SrPbZrTiO$_{6}$ (Pmm2, No. 25) | MACE-MPA-0+D3(BJ) (machine-learned potential) (remark: doubtful: the cell and its end members may not have kept one structure) | energy of mixing from SrPbTi2O6 and SrPbZr2O6 in the P4mm structure 3.940 meV/atom